{"formula": "gas-phase reaction [InH2(NH2)]2 → 2 InH2(NH2)", "xc": "a collision-limit estimate on r2SCAN-D4//PBE0-D3(BJ)", "remark": "not checked against measurements", "log10 of an upper bound on the high-pressure rate constant in s⁻¹ (200 °C)": -3.4, "log10 of an upper bound on the high-pressure rate constant in s⁻¹ (300 °C)": 0.6, "log10 of an upper bound on the high-pressure rate constant in s⁻¹ (400 °C)": 3.4}
{"formula": "gas-phase reaction AlBr3(C2H4) → AlBr3 + C2H4", "xc": "a collision-limit estimate on ωB97M(2)//PBE0-D3(BJ)", "remark": "not checked against measurements; at the collision or kT/h limit", "log10 of an upper bound on the high-pressure rate constant in s⁻¹ (400 °C)": 13.1}
{"formula": "gas-phase reaction SbBr2 → SbBr + Br", "xc": "a collision-limit estimate on PBE0-D3(BJ)", "remark": "not checked against measurements", "log10 of an upper bound on the high-pressure rate constant in s⁻¹ (200 °C)": -14.0, "log10 of an upper bound on the high-pressure rate constant in s⁻¹ (300 °C)": -8.9, "log10 of an upper bound on the high-pressure rate constant in s⁻¹ (400 °C)": -5.3}
{"formula": "gas-phase reaction MoF5(NHtBu) → MoF5 + NHtBu", "xc": "a collision-limit estimate on ωB97M(2)//PBE0-D3(BJ)", "remark": "not checked against measurements", "log10 of an upper bound on the high-pressure rate constant in s⁻¹ (200 °C)": -4.1, "log10 of an upper bound on the high-pressure rate constant in s⁻¹ (300 °C)": 0.2, "log10 of an upper bound on the high-pressure rate constant in s⁻¹ (400 °C)": 3.3}